## CH₃C(CH₃)NCH* → CH₃C(CH₃)N* + CH* on Al-terminated NiAl(100)
r2SCAN+rVV10//rev-vdW-DF2 results
remark: the same calculation in rev-vdW-DF2 missed its lab check; a structure isn't fully relaxed
forward barrier E_a,fwd, referenced to the adsorbed reactant: 0.79 eV

## HCHO* → HCO* + H* on Mo(110) already carrying 4.5 × 10¹⁴ N(CH₃)₂/cm², slab cell with a surface area of 1.12 nm²
optB88-vdW//rev-vdW-DF2 results
remark: the same calculation in rev-vdW-DF2 missed its lab check on clean surfaces' barriers; the layer rearranges into a higher form than its reference, and a lower one may exist
forward barrier E_a,fwd, referenced to the adsorbed reactant: 0.61 eV
reverse barrier referenced to the products adsorbed separately: 0.96 eV
E_TS(covered) − E_TS(clean), both relative to the gas phase: 0.57 eV

## HCOOH* dissociation to CHOH* + O* on F/Ru(0001) with 11.8 F atoms/nm², slab cell with a surface area of 1.02 nm²
optB88-vdW//rev-vdW-DF2 results
remark: the same calculation in rev-vdW-DF2 missed its lab check on clean surfaces' barriers
forward barrier E_a,fwd, referenced to the adsorbed reactant: 1.82 eV
reverse barrier referenced to the products adsorbed separately: 0.52 eV
TS energy vs. gas-phase reactant: 0.40 eV
E_TS(covered) − E_TS(clean), both relative to the gas phase: 0.64 eV

## CH₂C(O)CHC(O)O(ads) → CH₂C(O)CHCO(ads) + O(ads) on the Rh(100) surface
optB88-vdW//rev-vdW-DF2 results
remark: the same calculation in rev-vdW-DF2 missed its lab check
forward barrier E_a,fwd, referenced to the adsorbed reactant: 1.19 eV

## Si₃H₈(ads) → SiH₃SiH₂(ads) + SiH₃(ads) on Si-terminated MoSi₂(112) (tetragonal phase) precovered with 8.1×10¹⁴ Cl atoms/cm², slab cell with a surface area of 1.24 nm²
rev-vdW-DF2 results
remark: this method missed its lab check on clean surfaces' barriers; the surface itself rearranges; the layer has a lower arrangement that the search missed; the layer rearranges into a higher form than its reference, and a lower one may exist; may include a further rebuilding of the surface; DFT didn't follow the whole path
forward barrier E_a,fwd, referenced to the adsorbed reactant: 2.79 eV

## NiSi(010) surface step CH₂C(CH₂)NH(ad) → CH₂C(CH₂)N(ad) + H(ad) (Ni/Si-terminated, cell edges b < a < c)
optB88-vdW//rev-vdW-DF2 results
remark: the same calculation in rev-vdW-DF2 missed its lab check
forward barrier E_a,fwd, referenced to the adsorbed reactant: 1.14 eV

## the reaction Al(CH3CH(CH2)CH3)I* → Al(CH3CH(CH2)CH3)* + I* on Al/Cu-terminated θ-CuAl2(101)
rev-vdW-DF2 results
remark: this method missed its lab check
forward barrier E_a,fwd, referenced to the adsorbed reactant: 0.30 eV

## reaction Ir(C2H4)2(Cp)* → Ir(cyclo[CCHCHCHCH])(C2H4)2* + H* on Ir(211) precovered with 5.5 H per nm², slab cell with a surface area of 1.82 nm²
RPBE//rev-vdW-DF2 results
remark: an adsorbate's ring lies on the surface, and has nearly left its metal; the barrier may be far too high, as the path may not begin at the reactant's lowest pose
forward barrier E_a,fwd, referenced to the adsorbed reactant: 1.23 eV

## elementary reaction cyclo[CH₂CH₂CH₂CH₂CH]_ads → cyclo[CH₂CH₂CH₂CHCH]_ads + H_ads over Al-terminated D023-type ZrAl₃(110)
rev-vdW-DF2 results
remark: this method missed its lab check
forward barrier E_a,fwd, referenced to the adsorbed reactant: 0.98 eV

## surface reaction SiH₃N(C(CH₃)(NCH(CH₃)₂))(CH(CH₃)₂)(ads) → SiH₂N(C(CH₃)(NCH(CH₃)₂))(CH(CH₃)₂)(ads) + H(ads) on NiSi₂(111) (Si termination)
rev-vdW-DF2 results
remark: this method missed its lab check; a lower, chelated state may have been missed
forward barrier E_a,fwd, referenced to the adsorbed reactant: 0.74 eV

## surface dissociation step CH₂OH* + * → CHOH* + H* on Hf/N-terminated HfN(100)
RPBE//rev-vdW-DF2 results
forward barrier E_a,fwd, referenced to the adsorbed reactant: 1.67 eV

## AlH₂(hfac)(a) → AlH₂(a) + hfac(a) on the copper (111) surface, hfac: hexafluoroacetylacetonate
rev-vdW-DF2 results
remark: this method missed its lab check; a bond is so stretched that an adsorbate may be little more than its pieces; DFT didn't follow the whole path
forward barrier E_a,fwd, referenced to the adsorbed reactant: 1.76 eV